Computed values

Calculations on the point defect Au$_{\mathrm{Ti}}$ in tetragonal strontium titanate (μ$_{tot}$(q = +1) = 0 μB, μ$_{tot}$(q = 0) = 1 μB) with DFT (r2SCAN) (remark: one charge is never the lowest (negative U); depends on the cell's size; may include a distortion of the host itself; this method missed its lab check) yield a (+/0) thermodynamic transition level above the valence band edge of 1.43 eV and a (+/0) thermodynamic transition level below the conduction band edge of 0.87 eV.

Calculations on CHCHCHCHC* dissociating to CHCCHCHC* + H* on Al/Cu-terminated η2-CuAl(001) (b < c < a) with harmonic transition-state theory on r2SCAN+rVV10//rev-vdW-DF2 (remark: the same calculation in rev-vdW-DF2 missed its lab check on barriers) yield a log10 k$_{fwd}$ (s⁻¹) at 200 °C of -1.3, a log10 k$_{fwd}$ (s⁻¹) at 300 °C of 1.2, a log10 k$_{fwd}$ (s⁻¹) at 400 °C of 3.0 and a log₁₀(k_−1/s⁻¹), reverse step, per site with θ = 1 for each reacting adsorbate, T = 300 °C of 4.2.

With DFT (r2SCAN), we obtain for an unsupported Ø 1.71 nm nanowire with [110] axial orientation, made of titanium aluminide (TiAl) in P4/mmm (indices of the four-atom cell, 40 atoms per repeat (Al$_{20}$Ti$_{20}$), 300 K, axial current) (remark: not checked against measurements; magnetic here, unlike the bulk, perhaps spuriously) a ballistic Landauer conductance at μ − E$_F$ = -0.2 eV of 14.0 G₀, a ballistic Landauer conductance at μ − E$_F$ = -0.1 eV of 13.3 G₀, a ballistic Landauer conductance at μ − E$_F$ = +0.1 eV of 10.8 G₀ and a ballistic Landauer conductance at μ − E$_F$ = +0.2 eV of 11.5 G₀.

With rev-vdW-DF2, we obtain for an ordered monolayer of the phosphonic acid C6H7O3P (R-PO(OH)2 → RPO3H* + ½ H2, R = phenyl) on bare Cu(110) surface (Γ = 4.46 molecules nm⁻², 2/cell) (remark: this kind of calculation missed its lab check; such tilts were far too large; a proton has passed between the heads, so the equation gives their average form) a tail tilt ⟨θ⟩ from the surface normal of 18 deg.

With HSE06 on r2SCAN geometries, we obtain for an O atom (bonded to 1 In, 1 Ga and 1 Zn; 2.90 Å from the defect) at interstitial H (charge +1; as a hydroxyl; nearest metals Ga at 2.4 Å, Ga at 2.6 Å, In at 2.8 Å, In at 3.1 Å and Zn at 3.3 Å) in low-density a-InGaZnO$_4$ (ρ = 5.24 g/cm³) (remark: such values missed their lab check; a learned potential made the glass; includes a lasting rearrangement of the glass) a C_Q (e²qQ/h) of ¹⁷O of 5.37 MHz.

Calculations on a nearest-neighbor Zn$_{\mathrm{Ga}}$–Si$_{\mathrm{Ga}}$ pair in β-gallium oxide (charge 0, on the Ga site with 4 O at 1.84 to 1.87 Å, atom: Si with 4 O at 1.62 to 1.67 Å, part of the defect) with DFT (r2SCAN) yield a ground-state partial charge on silicon from Bader analysis of 3.20 e.

With DFT (r2SCAN), we obtain for cobalt substituted on an W site at the coincidence interface of tetragonal WSi$_2$(110) with Si-terminated 3C-polytype SiC(111) (substituting for W 1.3 Å from the interface plane, one solute atom per 0.71 nm², matched at 4:9 surface cells, rotated by 0.2°, SiC strained by -1.7% and -2.5%) (remark: not checked against measurements; an idealized interface, with no sites tried inside the SiC) an energy change on moving the solute from a substitutional site in bulk WSi$_2$ to the segregation site of -1.68 eV.

Calculations on a nearest-neighbor v$_{\mathrm{O}}$–Cu$_{\mathrm{Zn}}$ pair in zinc oxide (ZnO) (charge 0, spin 1/2, about Cs symmetry, nucleus: O with 1 Cu at 1.91 Å and 3 Zn at 2.00 Å, 1.91 Å from the atom with the most spin) with PBEsol on HSE06 geometries (remark: this charge is never the stable one; not a gapped ground state in this method) yield a Fermi contact hyperfine coupling a$_{iso}$ of ¹⁷O of -19.8 MHz, an anisotropic part b of the ¹⁷O hyperfine interaction (A∥ = a$_{iso}$ + 2b) of -13.3 MHz, a ¹⁷O quadrupole coupling constant of -1.54 MHz and an atomic spin population (Voronoi partitioning) of 0.095 electrons.

Calculations on an O vacancy near the interface of HfO2 on GaAs(110) (5.4 Å into the amorphous HfO2 from interface 1, the upper (110) face of GaAs against HfO2, at a site bonded to 3 Hf) with HISS (remark: one site in one model; not converged with the cell's size; a lower structure may be missing; the same calculation in HSE06 missed its lab check) yield an effective electron correlation energy, U_eff, of the defect in charge state +1 of -0.14 eV.

With RPBE//r2SCAN+rVV10, we obtain for the reaction HfBr4* → Hf vacancy + HfBr4(g) at a top Hf atom (originally bonded to 6 F; already out on the surface, 6.3 Å from its lattice site) on fluorinated m-HfO$_2$(-111), F areal density 18.3 × 10¹⁴ cm⁻² (reconstructed surface, 1.31 nm² cell) (remark: not checked against measurements; a state may be metastable; the surface has many rebuilt forms, and lower ones may exist; the surface is metastable, as it has a lower form) an energy to desorb the etch product of 0.42 eV.

Calculations on the reaction Ir(cod)(Cp)* → Ir(cyclo[CCHCHCHCH])(cod)* + H* on Ir(111) precovered with 7.4 O per nm² (1.61 nm² cell, cod: 1,5-cyclooctadiene) with harmonic transition-state theory on optB88-vdW//rev-vdW-DF2 (remark: the same calculation in rev-vdW-DF2 missed its lab check on clean surfaces' barriers; the barrier may be too high, as the path starts above the reactants' lowest state; any barrier to entering the layer is left out; may be too fast, as any rise to the separated fragments isn't counted) yield a common logarithm of the reaction probability per surface collision from the gas phase at 300 °C, layer blocking not included of 0.0.

With r2SCAN ΔSCF, we obtain for a nearest-neighbor Sc$_{\mathrm{Si}}$–N$_{\mathrm{C}}$ pair in 4H-silicon carbide (4H polytype, charge 0, on the C site with 4 Si at 1.88 to 1.90 Å and the Si site with 4 C at 1.88 to 1.89 Å, atom: Sc with 3 C at 2.10 to 2.14 Å and 1 N at 2.11 Å, part of the defect) (remark: such values missed their lab check, which had only other elements) a Sc 2p core-level shift with respect to Sc_Si in the -1 charge state of 0.93 eV, an initial-state term of ΔE$_B$(Sc 2p) (reference: Sc on the Si site, defect charge -1) of 0.92 eV and a final-state component of the Sc 2p CLS (vs. Sc_Si with q = -1) of 0.01 eV.

With DFT-PBEsol, we obtain for BaTiO$_3$ in the perovskite structure with 4 Nd and 4 Al substituting for Ba and Ti, respectively, per 8 f.u. (one quasirandom cell, stress-free, Cc space group, pseudocubic axes ordered a ≤ b ≤ c, monodomain, 0 K, strain fixed) (remark: the same calculation in r2SCAN+rVV10 missed its lab check) a mean zero-frequency dielectric permittivity ε(0) of 62.3, an ε$_s$ along a of 57.3, a total (electronic + ionic) dielectric constant along b of 57.3 and a static permittivity parallel to the c axis of 72.2.

Calculations on one Cl2 molecule in amorphous SiO2 of ordinary density, built by bond switching (at one cell's lowest site, centred 3.1 Å from the nearest atom of the undisturbed glass, closest contact Cl to O 2.68 Å) with r2SCAN on r2SCAN+rVV10 geometries (remark: not checked against measurements; the glass is a bond-switching model) yield an insertion energy (from the gas phase, negative when bound) of -0.19 eV.

With LDA on PBEsol geometries, we obtain for randomly distributed Ag_Al substitutional defects in aluminum (Al) in Fm-3m (12.0 defects per 100 lattice sites) a density of states at the Fermi level of 0.38 states/(eV atom).

With DFT (r2SCAN), we obtain for platinum silicide (PtSi) in Pnma (structure type MnP, lattice parameters b < a < c, [100] tensile test under uniaxial stress conditions) (remark: not checked against measurements; in r2SCAN the structure is unstable, or nearly so, even before it's strained; earlier instabilities weren't tested) an engineering strain at the peak of the tensile stress–strain curve of 12.5 %.